DFT results

crystal & symmetry & method & remark & energy of mixing from LiCl and AgCl in the Fm-3m structure [meV/atom] \\
\hline
Li$_3$AgCl$_4$ & Pm-3m, cubic & PBE & doubtful: it includes the strain energy of another functional's geometry & 28.98 \\